Calculated properties

gas-phase protolysis Ni(acac)2 + (CH3)3CNH2 → Ni((CH3)3CNH)(acac) + Hacac, Hacac: acetylacetone (enol), acac: acetylacetonate by ωB97X-D3(BJ) (remark: a ground state's spin is unsure) -> internuclear separation of the reacting Ni–O bond in the first reactant 1.93 Å, Mayer bond order of the reacting Ni-O bond in the first reactant 1.03, Hirshfeld partial charge on the Ni atom of the first reactant 0.42 e